- InGaAl2O6 [Cm], -0.75% biaxial strain in the (010) plane: LDA reciprocal of the direction-averaged inverse hole effective mass 2.734 m₀, E_strain 1.295 meV/atom, mean in-plane stress σ∥ (positive = tensile) -2.674 GPa
- monoclinic SnK2Cl6: TASK (remark: doubtful) reciprocal of the direction-averaged inverse hole effective mass 3.299 m₀